Relaxed structures from a DFT study of a C vacancy near the interface of nitrided SiO2 on the polar faces of 4H-SiC

They can include metastable forms and reference structures, such as a clean host or a free molecule. Learned potentials proposed many of the starting structures, and made any amorphous part.

A periodic cell (C82H3N13O62Si122, charge +4), relaxed in r2SCAN:
282
Lattice="11.0972 0 0 -0.4268 11.089 0 -0.4669 -0.38 26.8402" pbc="T T T"
C 7.995 0.715 0.531
C 3.282 7.272 0.648
C 2.03 2.071 0.709
C 6.333 6.516 0.739
C 0.241 7.933 0.657
C 10.133 2.954 0.785
N 5.017 1.388 0.919
C 1.22 5.057 0.853
N 8.399 8.796 0.891
N 5.42 9.583 0.862
N 2.468 10.271 0.94
N 10.555 10.982 0.898
N 7.103 3.618 0.969
N 4.199 4.286 0.969
N 9.254 5.836 1.007
Si 7.122 10.032 1.23
Si 1.587 0.348 1.344
Si 9.73 1.154 1.284
Si 6.694 1.91 1.334
Si 3.763 2.59 1.345
Si 5.046 7.892 1.279
Si 2.013 8.602 1.333
Si 10.06 9.318 1.289
Si 4.159 10.782 1.349
Si 0.767 3.332 1.412
Si 8.783 4.139 1.42
Si 5.844 4.773 1.429
Si 2.948 5.497 1.416
Si 8.068 7.092 1.399
Si -0.149 6.238 1.459
C 1.597 0.383 3.244
C 9.703 1.136 3.201
C 6.729 1.861 3.235
C 5.005 7.774 3.183
C 2.018 8.495 3.212
C 10.151 9.235 3.204
C 7.149 10.032 3.174
C 4.163 10.74 3.244
C 3.729 2.594 3.251
C 0.758 3.338 3.286
C 8.846 4.092 3.294
C 5.869 4.829 3.298
C 2.894 5.564 3.286
C -0.106 6.289 3.311
C 7.989 7.059 3.276
Si 8.85 10.501 3.838
Si 6.296 0.152 3.871
Si 3.304 0.879 3.886
Si 0.312 1.615 3.876
Si 8.421 2.361 3.882
Si 5.439 3.091 3.892
Si 2.465 3.827 3.904
Si 10.56 4.562 3.92
Si 7.569 5.329 3.917
Si 4.594 6.062 3.896
Si 1.604 6.784 3.9
Si 9.706 7.539 3.904
Si 6.72 8.31 3.856
Si 3.732 9.025 3.865
Si 0.736 9.757 3.872
C 8.864 10.473 5.75
C 6.306 0.136 5.773
C 3.314 0.87 5.781
C 0.321 1.606 5.769
C 8.438 2.349 5.778
C 5.454 3.089 5.784
C 2.468 3.828 5.788
C 10.571 4.57 5.804
C 7.578 5.321 5.801
C 4.6 6.06 5.785
C 1.609 6.789 5.791
C 9.709 7.534 5.793
C 6.718 8.28 5.763
C 3.735 9.003 5.764
C 0.751 9.731 5.767
Si 1.606 0.371 6.388
Si 9.717 1.105 6.392
Si 6.736 1.855 6.41
Si 3.752 2.595 6.405
Si 0.761 3.33 6.405
Si 8.859 4.08 6.407
Si 5.875 4.816 6.417
Si 2.898 5.552 6.403
Si -0.1 6.3 6.416
Si 8.003 7.041 6.419
Si 5.022 7.775 6.407
Si 2.035 8.505 6.415
Si 10.146 9.247 6.417
Si 7.156 9.99 6.404
Si 4.174 10.726 6.402
C 1.604 0.364 8.267
C 9.715 1.095 8.276
C 6.737 1.86 8.301
C 3.754 2.599 8.286
C 0.757 3.331 8.292
C 8.853 4.088 8.284
C 5.87 4.815 8.309
C 2.898 5.551 8.281
C -0.102 6.314 8.304
C 8.01 7.041 8.315
C 5.025 7.771 8.296
C 2.043 8.51 8.314
C 10.157 9.249 8.323
C 7.161 9.986 8.303
C 4.176 10.727 8.295
Si -0.089 -0.114 8.938
Si 8.012 0.62 8.935
Si 5.029 1.367 8.924
Si 2.059 2.071 8.886
Si 10.116 2.83 8.868
Si 7.157 3.587 8.936
Si 4.167 4.32 8.941
Si 1.19 5.086 8.89
Si 9.299 5.801 8.941
Si 6.303 6.537 8.938
Si 3.325 7.263 8.923
Si 5.451 9.485 8.935
Si 2.463 10.245 8.919
Si 0.348 8.022 8.976
Si 8.448 8.762 8.953
C 10.103 2.821 10.722
C 8.009 0.62 10.838
C 5.027 1.381 10.819
C 2.063 2.056 10.758
C 7.161 3.593 10.835
C 1.186 5.091 10.762
C 6.313 6.528 10.84
C 3.337 7.235 10.812
C 5.441 9.472 10.843
C 2.471 10.267 10.809
C -0.083 -0.112 10.857
C 4.16 4.32 10.859
C 9.311 5.801 10.852
C 0.378 8.025 10.943
C 8.462 8.766 10.858
Si 0.745 3.317 11.153
Si 9.724 1.128 11.443
Si 6.724 1.869 11.448
Si 8.885 4.057 11.439
Si 4.179 10.755 11.42
Si 1.611 0.375 11.49
Si 3.725 2.591 11.457
Si 5.877 4.808 11.478
Si 2.859 5.534 11.466
Si -0.078 6.273 11.497
Si 8.016 7.036 11.453
Si 5.022 7.721 11.464
Si 2.162 8.537 11.469
Si 10.172 9.268 11.511
Si 7.148 9.984 11.463
C 0.731 3.293 12.884
C 6.678 1.856 13.32
C 7.975 7.038 13.322
C 4.123 10.695 13.323
C 9.726 1.14 13.352
C 3.698 2.584 13.376
C 8.888 4.025 13.368
C 5.885 4.812 13.391
C 2.829 5.485 13.439
C 4.901 7.704 13.43
C 10.165 9.268 13.441
C 7.113 9.979 13.356
C 1.601 0.389 13.548
C -0.144 6.238 13.465
Si 3.494 8.948 13.506
Si 0.339 1.813 13.914
Si 8.392 2.324 13.947
Si 2.215 3.649 13.899
Si -0.41 4.303 13.914
Si 7.627 5.3 13.927
Si 6.249 0.128 13.969
Si 3.354 0.865 14.026
Si 5.429 3.107 14.018
Si 9.634 7.556 14.021
Si 6.655 8.251 13.997
Si 8.795 10.532 13.982
Si 4.556 5.941 14.087
Si 1.451 6.26 14.306
Si 0.572 9.908 14.344
O 2.288 8.905 14.73
C 0.738 3.277 15.218
H 6.649 8.236 15.476
O 3.658 0.913 15.64
O 8.399 2.15 15.578
O 7.837 5.363 15.552
O 8.567 10.694 15.62
N 6.303 0.38 15.709
O 4.527 5.66 15.716
N 9.37 7.684 15.721
N 5.371 3.086 15.77
N 1.494 6.675 15.947
N 0.379 9.491 16.003
Si 7.926 0.724 16.235
Si 5.064 1.445 16.329
H 0.729 3.251 16.307
Si 1.704 8.389 16.287
Si 8.869 6.204 16.456
O 10.253 5.346 16.715
Si 4.989 4.474 16.775
Si 10.171 8.72 16.839
Si 0.463 6.141 17.272
O 2.654 8.571 17.544
O 0.017 7.665 17.698
O 7.936 0.853 17.801
O 3.858 3.9 17.817
O 6.072 5.16 17.774
O 8.219 6.656 17.816
O 4.885 1.503 17.932
O 9.45 9.494 18.04
O 1.06 5.558 18.647
Si 6.846 6.321 18.598
O 0.252 0.464 18.712
O 6.019 7.704 18.672
Si 3.927 2.561 18.757
O 2.438 1.947 18.878
Si 2.503 8.853 19.175
Si 7.616 0.44 19.33
O 2.083 10.396 19.272
O 6.066 10.356 19.345
Si 9.924 10.41 19.303
Si 1.673 0.673 19.48
Si 5.56 8.851 19.723
O 3.96 8.746 19.813
O 9.019 -0.074 19.915
O 1.478 7.807 19.882
O 7.396 5.836 20.023
Si 0.665 6.386 20.042
O 7.338 1.814 20.118
O 10.124 6.259 20.143
O 4.523 2.789 20.226
O -0.419 9.731 20.596
Si 8.793 5.549 20.802
O 8.907 3.925 20.899
O 1.365 0.812 21.075
O 6.147 8.453 21.165
Si 7.869 2.752 21.347
O 1.211 5.728 21.406
Si 5.083 2.63 21.735
Si 0.179 10.658 21.821
O 6.488 3.426 21.889
O 5.413 1.092 22.155
O 7.545 10.427 22.164
O 8.604 6.177 22.269
O 8.586 1.848 22.489
Si 6.549 9.217 22.518
O 10.496 0.071 22.744
O 3.953 3.138 22.758
O 1.242 9.925 22.804
Si 8.937 0.341 22.973
Si 1.312 5.82 23.008
O 5.259 9.825 23.274
O 2.382 6.95 23.442
Si 5.251 0.265 23.535
Si 7.732 6.651 23.52
O 7.286 8.183 23.476
O 1.821 4.41 23.574
O 6.423 5.709 23.694
O -0.076 6.188 23.742
O 3.69 0.264 23.883
Si 3.175 3.683 24.044
Si 2.017 10.384 24.156
O 8.615 0.037 24.554
O 6.119 0.893 24.78
O 4.192 4.701 24.797
Si 5.303 5.863 24.826
O 8.649 6.607 24.845
O 4.605 7.332 24.754
Si 3.015 7.573 24.77
O 2.562 9.087 24.947
O 1.483 0.14 25.14
O 2.643 2.561 25.085
Si 10.129 6.074 25.074
O -0.056 2.188 25.2
O 8.258 2.4 25.347
Si 7.592 0.892 25.478
O 9.981 4.503 25.461
Si 1.417 1.67 25.663
Si 9.728 2.934 25.796
O 2.531 6.723 26.122
O -0.25 7.186 26.12
O 6.139 5.871 26.221
H 0.795 4.675 26.602

A periodic cell (C82H3N13O62Si122, charge +1, net moment 1 μB), relaxed in r2SCAN:
282
Lattice="11.0972 0 0 -0.4268 11.089 0 -0.4669 -0.38 26.8402" pbc="T T T"
C 7.98 0.695 0.548
C 2.018 2.057 0.717
C 3.279 7.286 0.707
C 0.2 7.943 0.692
C 10.12 2.938 0.802
C 6.334 6.508 0.762
N 4.992 1.371 0.934
C 1.204 5.054 0.875
N 8.362 8.78 0.898
N 5.393 9.561 0.879
N 10.532 10.966 0.906
N 7.082 3.601 0.981
N 4.181 4.278 0.984
N 9.237 5.819 1.018
N 2.437 10.244 0.953
Si 9.718 1.131 1.313
Si 5.018 7.847 1.289
Si 1.982 8.546 1.341
Si 10.035 9.283 1.299
Si 7.092 10.002 1.26
Si 1.565 0.321 1.363
Si 6.67 1.895 1.353
Si 3.745 2.583 1.37
Si 0.753 3.327 1.432
Si 8.764 4.13 1.436
Si 5.83 4.771 1.441
Si 2.933 5.51 1.434
Si 8.037 7.07 1.414
Si 4.126 10.752 1.369
Si -0.171 6.245 1.471
C 9.668 1.127 3.223
C 4.978 7.766 3.211
C 1.977 8.491 3.242
C 10.109 9.232 3.219
C 7.112 10.022 3.196
C 1.562 0.373 3.259
C 6.693 1.849 3.251
C 3.697 2.584 3.272
C 0.731 3.327 3.303
C 8.814 4.08 3.308
C 5.839 4.822 3.312
C 2.867 5.557 3.306
C -0.135 6.281 3.327
C 7.963 7.051 3.292
C 4.125 10.726 3.261
Si 6.258 0.133 3.886
Si 3.27 0.862 3.899
Si 0.283 1.597 3.89
Si 8.389 2.345 3.894
Si 5.41 3.082 3.906
Si 2.438 3.822 3.921
Si 10.53 4.553 3.926
Si 7.539 5.321 3.928
Si 4.567 6.056 3.914
Si 1.574 6.779 3.914
Si 9.672 7.531 3.911
Si 6.681 8.291 3.868
Si 3.694 8.999 3.872
Si 0.705 9.732 3.878
Si 8.819 10.48 3.85
C 6.251 0.13 5.795
C 3.269 0.864 5.801
C 0.279 1.597 5.789
C 8.388 2.341 5.794
C 5.411 3.086 5.802
C 2.428 3.827 5.812
C 10.526 4.559 5.811
C 7.535 5.316 5.813
C 4.559 6.056 5.809
C 1.566 6.782 5.811
C 9.664 7.528 5.803
C 6.67 8.275 5.785
C 3.689 8.996 5.788
C 0.705 9.727 5.784
C 8.811 10.471 5.764
Si 1.56 0.361 6.403
Si 9.665 1.101 6.396
Si 6.682 1.851 6.425
Si 3.708 2.591 6.419
Si 0.714 3.325 6.41
Si 8.809 4.074 6.409
Si 5.83 4.817 6.429
Si 2.855 5.556 6.424
Si -0.152 6.294 6.41
Si 7.953 7.041 6.423
Si 4.97 7.776 6.429
Si 1.985 8.505 6.425
Si 10.092 9.25 6.41
Si 7.102 9.991 6.413
Si 4.118 10.72 6.423
C 1.561 0.354 8.295
C 9.66 1.095 8.282
C 6.676 1.852 8.325
C 3.71 2.592 8.307
C 0.711 3.326 8.298
C 8.798 4.078 8.288
C 5.822 4.816 8.327
C 2.853 5.557 8.317
C -0.163 6.297 8.294
C 7.947 7.036 8.324
C 4.961 7.771 8.336
C 1.976 8.502 8.338
C 10.087 9.252 8.312
C 7.093 9.986 8.318
C 4.11 10.715 8.336
Si -0.146 -0.112 8.931
Si 7.957 0.62 8.944
Si 2.011 2.072 8.892
Si 10.066 2.829 8.869
Si 7.102 3.583 8.945
Si 1.135 5.083 8.891
Si 9.234 5.795 8.93
Si 0.255 8.011 8.94
Si 8.377 8.764 8.941
Si 4.969 1.352 8.963
Si 4.121 4.316 8.958
Si 6.239 6.541 8.965
Si 3.258 7.275 8.972
Si 5.389 9.486 8.972
Si 2.403 10.223 8.965
C 10.058 2.828 10.723
C -0.138 -0.102 10.841
C 7.956 0.624 10.849
C 2.022 2.06 10.758
C 7.105 3.587 10.847
C 1.135 5.094 10.758
C 9.233 5.792 10.837
C 8.374 8.772 10.84
C 4.957 1.341 10.874
C 4.121 4.318 10.874
C 6.23 6.547 10.875
C 3.234 7.273 10.922
C 0.235 8.006 10.861
C 5.377 9.474 10.89
C 2.388 10.206 10.914
Si 0.703 3.321 11.156
Si 9.678 1.137 11.438
Si 8.834 4.054 11.439
Si 7.955 7.042 11.446
Si 1.923 8.484 11.447
Si 1.559 0.396 11.494
Si 6.669 1.862 11.463
Si 3.679 2.588 11.483
Si 5.838 4.817 11.5
Si 2.816 5.521 11.488
Si -0.161 6.255 11.472
Si 10.07 9.28 11.456
Si 7.087 9.992 11.479
Si 4.107 10.696 11.53
Si 4.944 7.759 11.562
C 0.715 3.31 12.884
O 1.672 8.429 13.248
C 9.703 1.164 13.339
C 6.665 1.881 13.336
C 7.987 7.052 13.31
C 3.664 2.61 13.404
C 8.879 4.045 13.359
C 5.886 4.827 13.421
C 2.809 5.517 13.418
C -0.161 6.236 13.432
C 10.073 9.312 13.365
C 7.084 10 13.373
C 4.108 10.704 13.436
C 1.589 0.39 13.477
C 4.947 7.707 13.501
Si 0.33 1.82 13.906
Si 8.387 2.358 13.935
Si 2.183 3.721 13.91
Si -0.408 4.352 13.909
Si 7.654 5.328 13.943
Si 6.246 0.165 13.999
Si 5.407 3.126 14.02
Si 9.654 7.583 13.954
Si 6.703 8.25 14.022
Si 0.637 9.766 14.012
Si 8.77 10.558 13.958
Si 3.32 0.885 14.051
Si 4.542 5.956 14.09
Si 1.506 6.631 14.072
Si 4.045 9.079 14.45
C 0.707 3.28 15.21
O 7.994 5.465 15.548
H 6.77 8.217 15.5
O 8.396 2.212 15.574
O 8.549 10.752 15.593
N 6.308 0.441 15.74
O 3.63 0.957 15.681
O 4.519 5.685 15.729
N 9.543 7.799 15.664
N 0.798 9.412 15.691
N 5.359 3.117 15.779
N 1.68 6.818 15.785
Si 2.279 8.482 16.048
Si 7.939 0.782 16.224
Si 5.054 1.484 16.339
H 0.685 3.256 16.299
Si 9.033 6.338 16.431
O 10.423 5.48 16.662
Si -0.541 8.794 16.659
Si 5.024 4.514 16.767
Si 0.676 6.283 17.145
O 2.779 8.558 17.571
O 6.167 5.205 17.696
O 0.135 7.722 17.672
O 7.986 0.914 17.795
O 8.292 6.784 17.76
O 9.911 9.76 17.772
O 4.912 1.542 17.95
O 3.947 3.968 17.883
Si 6.931 6.368 18.522
O 1.221 5.662 18.554
O 6.027 7.705 18.662
Si 4.019 2.622 18.803
O 0.263 0.733 18.901
O 2.531 2.038 19.004
Si 2.535 8.907 19.15
O 2.057 10.45 19.168
Si 10.068 10.479 19.216
Si 7.682 0.388 19.287
O 6.057 10.382 19.281
Si 1.749 0.758 19.559
Si 5.577 8.878 19.692
O 3.978 8.838 19.85
O 8.597 10.738 19.755
O 7.492 5.819 19.924
O 1.527 7.867 19.889
Si 0.749 6.418 19.969
O 10.205 6.234 20.075
O 7.512 1.726 20.164
O 4.674 2.833 20.25
O -0.309 9.786 20.532
Si 8.87 5.537 20.737
O 8.993 3.91 20.86
O 6.219 8.493 21.114
O 1.538 0.784 21.176
Si 7.995 2.723 21.358
O 1.261 5.773 21.364
Si 5.191 2.623 21.767
Si 0.264 10.63 21.825
O 6.615 3.387 21.913
O 5.489 1.072 22.15
O 8.619 6.155 22.199
O 7.601 10.464 22.152
O 8.731 1.858 22.517
Si 6.62 9.23 22.482
O 10.556 0.022 22.731
O 4.057 3.112 22.789
O 1.278 9.857 22.825
Si 9.009 0.334 23
Si 1.341 5.822 22.979
O 5.322 9.805 23.246
O 7.37 8.177 23.402
Si 5.296 0.235 23.526
O 1.891 4.394 23.467
Si 7.76 6.625 23.467
O 2.381 6.957 23.46
O 6.422 5.728 23.661
O -0.057 6.118 23.728
O 3.729 0.235 23.839
Si 3.213 3.68 24.033
Si 2.06 10.359 24.165
O 8.653 0.018 24.567
O 4.621 7.335 24.725
O 6.151 0.854 24.776
O 4.215 4.705 24.785
Si 5.326 5.876 24.833
O 8.667 6.555 24.783
Si 3.023 7.544 24.813
O 2.617 9.083 24.964
O 1.525 0.147 25.115
O 2.636 2.57 25.064
Si 10.149 6.053 25.081
O -0.057 2.161 25.209
O 8.266 2.368 25.351
Si 7.613 0.858 25.508
O 9.98 4.474 25.459
Si 1.426 1.666 25.675
Si 9.73 2.915 25.82
O 2.533 6.71 26.127
O -0.279 7.141 26.122
O 6.154 5.858 26.216
H 0.782 4.68 26.624

A periodic cell (C82H3N13O62Si122, charge +1, net moment 1 μB), relaxed in r2SCAN:
282
Lattice="11.0972 0 0 -0.4268 11.089 0 -0.4669 -0.38 26.8402" pbc="T T T"
C 7.985 0.705 0.547
C 2.026 2.063 0.719
C 3.284 7.287 0.697
C 0.206 7.952 0.683
C 10.129 2.942 0.799
C 6.341 6.518 0.755
N 5.002 1.383 0.926
C 1.213 5.063 0.869
N 8.371 8.792 0.888
N 5.402 9.572 0.869
N 2.446 10.256 0.947
N 10.541 10.976 0.901
N 7.091 3.613 0.972
N 4.189 4.29 0.977
N 9.248 5.83 1.007
Si 9.726 1.14 1.309
Si 6.678 1.908 1.347
Si 5.025 7.857 1.276
Si 1.991 8.555 1.326
Si 10.043 9.294 1.291
Si 7.1 10.013 1.252
Si 1.573 0.33 1.361
Si 3.754 2.594 1.363
Si 0.762 3.337 1.426
Si 8.774 4.141 1.426
Si 5.838 4.782 1.434
Si 2.941 5.519 1.431
Si 8.046 7.082 1.402
Si 4.135 10.764 1.36
Si -0.161 6.255 1.464
C 9.678 1.141 3.216
C 6.704 1.864 3.243
C 4.988 7.78 3.198
C 1.987 8.503 3.229
C 10.12 9.246 3.21
C 7.122 10.036 3.187
C 1.572 0.386 3.253
C 3.707 2.599 3.263
C 0.74 3.341 3.296
C 8.825 4.096 3.298
C 5.85 4.836 3.303
C 2.876 5.57 3.3
C -0.126 6.295 3.318
C 7.974 7.065 3.28
C 4.136 10.741 3.251
Si 8.831 10.494 3.841
Si 6.27 0.149 3.874
Si 3.281 0.877 3.889
Si 0.293 1.612 3.882
Si 8.4 2.361 3.885
Si 5.42 3.098 3.896
Si 2.447 3.836 3.912
Si 10.54 4.569 3.918
Si 7.55 5.336 3.917
Si 4.577 6.071 3.902
Si 1.584 6.794 3.904
Si 9.683 7.546 3.901
Si 6.692 8.306 3.856
Si 3.704 9.013 3.858
Si 0.715 9.745 3.868
C 6.266 0.15 5.782
C 3.281 0.884 5.788
C 0.29 1.618 5.779
C 8.402 2.363 5.784
C 5.423 3.106 5.79
C 2.438 3.845 5.8
C 10.538 4.58 5.802
C 7.547 5.335 5.803
C 4.571 6.075 5.795
C 1.577 6.801 5.8
C 9.677 7.547 5.793
C 6.685 8.293 5.771
C 3.702 9.014 5.774
C 0.717 9.746 5.772
C 8.826 10.491 5.754
Si 1.572 0.382 6.389
Si 9.678 1.122 6.386
Si 6.696 1.872 6.41
Si 3.719 2.612 6.405
Si 0.724 3.347 6.401
Si 8.822 4.096 6.401
Si 5.843 4.837 6.417
Si 2.866 5.575 6.409
Si -0.14 6.315 6.403
Si 7.967 7.06 6.411
Si 4.985 7.795 6.412
Si 1.998 8.524 6.411
Si 10.107 9.269 6.401
Si 7.117 10.011 6.398
Si 4.131 10.741 6.404
C 1.572 0.381 8.278
C 9.675 1.121 8.271
C 6.692 1.878 8.308
C 3.722 2.62 8.29
C 0.721 3.353 8.288
C 8.813 4.104 8.281
C 5.835 4.839 8.316
C 2.865 5.578 8.298
C -0.148 6.323 8.289
C 7.965 7.059 8.312
C 4.979 7.793 8.315
C 1.994 8.525 8.32
C 10.105 9.274 8.304
C 7.111 10.011 8.3
C 4.126 10.742 8.313
Si -0.133 -0.087 8.919
Si 7.972 0.645 8.928
Si 4.984 1.383 8.934
Si 2.022 2.1 8.874
Si 10.078 2.855 8.862
Si 7.117 3.61 8.934
Si 4.133 4.344 8.944
Si 1.15 5.11 8.882
Si 9.25 5.821 8.928
Si 6.258 6.564 8.947
Si 3.276 7.295 8.947
Si 0.278 8.037 8.936
Si 8.394 8.787 8.927
Si 5.407 9.511 8.942
Si 2.417 10.25 8.94
C 2.031 2.096 10.738
C 10.068 2.856 10.718
C 1.15 5.126 10.75
C -0.127 -0.075 10.829
C 7.97 0.652 10.832
C 4.973 1.384 10.838
C 7.119 3.619 10.838
C 9.252 5.823 10.839
C 8.392 8.797 10.823
C 4.132 4.352 10.863
C 6.256 6.571 10.86
C 3.262 7.291 10.879
C 0.266 8.036 10.866
C 5.395 9.503 10.854
C 2.405 10.242 10.873
Si 0.714 3.354 11.146
Si 9.689 1.164 11.431
Si 6.683 1.892 11.443
Si 8.846 4.084 11.441
Si 7.975 7.074 11.447
Si 1.967 8.51 11.44
Si 10.09 9.303 11.443
Si 1.571 0.427 11.466
Si 3.689 2.623 11.459
Si 5.85 4.844 11.49
Si 2.825 5.556 11.486
Si -0.139 6.289 11.475
Si 4.967 7.779 11.508
Si 7.104 10.02 11.453
Si 4.125 10.746 11.459
C 0.719 3.352 12.875
C 9.709 1.188 13.337
C 6.66 1.901 13.314
C 7.983 7.095 13.323
N 1.951 8.498 13.321
C 10.09 9.323 13.347
C 7.092 10.028 13.344
C 1.592 0.453 13.444
C 3.674 2.642 13.374
C 8.882 4.074 13.37
C 5.888 4.862 13.412
C 2.805 5.54 13.437
C -0.141 6.283 13.427
C 4.098 10.721 13.36
C 4.911 7.757 13.463
Si 0.334 1.86 13.889
Si 8.385 2.376 13.937
Si 2.193 3.751 13.898
Si -0.395 4.394 13.907
Si 7.65 5.365 13.944
Si 6.237 0.176 13.954
Si 3.32 0.923 14.009
Si 5.41 3.152 14.003
Si 9.676 7.61 13.976
Si 6.678 8.298 13.995
Si 3.627 9.02 13.954
Si 0.681 9.8 13.966
Si 8.786 10.575 13.956
Si 4.533 5.978 14.087
Si 1.524 6.7 14.108
C 0.725 3.308 15.199
O 7.958 5.528 15.547
H 6.71 8.296 15.477
O 3.196 9.029 15.525
O 3.616 0.991 15.634
O 8.367 2.203 15.574
O 8.534 10.75 15.586
N 6.28 0.416 15.693
O 4.508 5.686 15.722
N 9.653 7.796 15.698
N 5.361 3.118 15.759
N 1.548 6.783 15.873
Si 7.906 0.763 16.205
Si 5.043 1.479 16.302
H 0.708 3.268 16.288
Si 1.998 8.398 16.44
Si 9.009 6.364 16.458
O 10.312 5.372 16.714
Si 5.003 4.503 16.757
Si -0.377 8.693 16.783
Si 0.572 6.131 17.236
O 6.137 5.186 17.699
O 8.2 6.852 17.739
O 7.901 0.873 17.781
O 10.058 9.763 17.784
O 4.914 1.516 17.914
O 3.921 3.927 17.859
O -0.052 7.502 17.87
O 2.702 8.253 17.873
Si 6.876 6.363 18.529
O 1.187 5.533 18.629
O 5.913 7.655 18.721
Si 4.01 2.579 18.777
O 0.243 0.737 18.989
O 2.542 1.944 18.982
O 1.994 10.345 19.24
Si 10.066 10.46 19.247
Si 7.631 0.319 19.27
O 5.986 10.333 19.306
Si 2.477 8.798 19.38
Si 1.749 0.704 19.602
O 8.547 10.632 19.672
Si 5.521 8.834 19.767
O 7.468 5.791 19.91
Si 0.704 6.304 20.041
O 10.168 6.149 20.125
O 1.443 7.773 20.101
O 3.933 8.81 20.065
O 7.494 1.641 20.177
O 4.651 2.792 20.23
O -0.356 9.793 20.598
O 8.939 3.848 20.846
Si 8.819 5.474 20.75
O 6.26 8.458 21.142
O 1.573 0.757 21.221
Si 7.951 2.665 21.357
O 1.223 5.599 21.406
Si 5.145 2.594 21.756
O 6.574 3.346 21.897
Si 0.259 10.63 21.873
O 5.441 1.048 22.157
O 8.579 6.085 22.215
O 7.666 10.414 22.155
O 8.685 1.831 22.536
Si 6.66 9.204 22.504
O 10.577 0.072 22.784
O 4.005 3.11 22.761
O 1.261 9.826 22.857
Si 9.015 0.321 23.024
Si 1.312 5.758 23.01
O 5.369 9.8 23.261
O 2.361 6.907 23.447
O 7.386 8.143 23.434
Si 5.296 0.215 23.539
Si 7.745 6.583 23.485
O 1.849 4.356 23.579
O 6.403 5.693 23.661
O -0.085 6.114 23.73
O 3.735 0.175 23.872
Si 3.207 3.643 24.054
Si 2.051 10.319 24.194
O 8.641 -0.004 24.583
O 4.601 7.301 24.702
O 6.15 0.863 24.777
O 4.223 4.659 24.796
Si 5.312 5.848 24.832
O 8.644 6.506 24.806
Si 3.003 7.498 24.8
O 2.588 9.03 24.981
O 1.522 0.114 25.143
O 2.672 2.506 25.074
Si 10.138 6.04 25.092
O -0.044 2.144 25.209
O 8.279 2.36 25.346
Si 7.61 0.859 25.512
O 10.001 4.459 25.465
Si 1.434 1.641 25.683
Si 9.745 2.903 25.818
O 2.535 6.666 26.124
O -0.285 7.144 26.114
O 6.149 5.861 26.21
H 0.795 4.688 26.62
